{"compound": "OH-terminated amorphous HfO2 (6.7 OH/nm²)", "system": "reaction O-H* + HfCl4 → O-HfCl3* + HCl (first ligand exchange), surface cell area 1.19 nm²", "method": "r²SCAN+rVV10", "remark": "one patch of a glass that a learned potential made", "R(H-Cl) in the transition-state geometry, new bond [angstrom]": 1.68, "R(Hf-O) in the transition-state geometry, new bond [angstrom]": 2.08, "R(O-H) in the transition-state geometry, bond broken [angstrom]": 1.09, "R(Hf-Cl) in the transition-state geometry, bond broken [angstrom]": 3.38, "lower limit of the transition-state imaginary frequency [cm⁻¹]": 64}
{"compound": "Pt2Te3", "space_group": "R-3m, #166", "system": "DFT-r2SCAN optimised crystal structure", "method": "r²SCAN+SOC + Boltzmann transport with a constant relaxation time", "remark": "the same calculation in r2SCAN missed its lab check on Hall coefficients for a constant mean free path; without dispersion, so weakly bound layers or chains may lie too far apart; so anisotropic that a polycrystal's value can lie far from the mean", "low-field Hall coefficient R0 for H ∥ a at T = 295 K [×10⁻¹⁰ m³/C]": 8.65, "low-field ordinary Hall coefficient RH at 295 K for B ∥ c [×10⁻¹⁰ m³/C]": 9.26, "direction-averaged ordinary low-field Hall coefficient RH at 295 K (negative for electrons) [×10⁻¹⁰ m³/C]": 8.85}